Calculated properties

[r²SCAN+rVV10] parallel bilayer of GaSe-type AlSe on PtSe2 with its upper layer shifted 5/6 of the cell's long diagonal from AbC CaaC stacking, letters read from the bottom, capitals for anions, all layers strained to one lattice, AbC AbbA stacking at 1/3 (remark: not checked against measurements): energy relative to AbC AbbA stacking = 41.46 meV per unit cell, interlayer spacing between the facing atomic planes = 3.619 Å, electrostatic potential step (vacuum above minus below) = 123.5 mV
[r²SCAN+rVV10] bilayer of GaSe-type Ga2SSe (Se-Ga-Ga-S from the bottom) on HfS2 in AbC CaaC stacking, stacking written from the bottom layer up, anion sites capitalized, lattice mismatch fully accommodated by strain (remark: not checked against measurements): energy relative to AbC AbbA stacking = 66.52 meV per unit cell, interlayer spacing between the facing atomic planes = 3.747 Å, electrostatic potential step (vacuum above minus below) = -125.6 mV